When InGaS3 (space group #194) is calculated with SevenNet-0 (machine-learned potential) (remark: without LO-TO splitting), the highest phonon wavenumber at q = 0 (without LO–TO splitting) is 304 cm^-1.

When ordered Ge0.75Si0.25 (space group #187) (uniaxial strain ∥ [0001]: +3%, transverse dimensions constant) is calculated with Tersoff (force field), the energy relative to the unstrained structure is 9.862 meV/atom and the tension-positive uniaxial stress is 4.745 GPa.

Measurements on NiTi (Pm-3m) find a = 3.013 Å (CsCl type (B2)) and a density of 6.5 g/cm³ (β). When CsCl-type NiTi is calculated with r2SCAN, the a-axis length is 2.991 Å, the crystal density is 6.613 g/cm³ and the average nearest-neighbour interatomic distance is 2.590 Å.

When ZrTi2CoSi4 (space group #25) is calculated with PBE, the calculated electronic band gap is 0.00 eV.